DFT results

Compound & Space group & Case & Theory & Shortest C-Al interatomic distance [Å] \\
\hline
Cu-Al compound CuAl$_{2}$ & I4/mcm, tetragonal & Si_Cu + C_i defect complex, θ-type cell of 96 sites, r = 3.83 Å, 1 common host neighbour, 4 Al around C & r²SCAN & 1.95 \\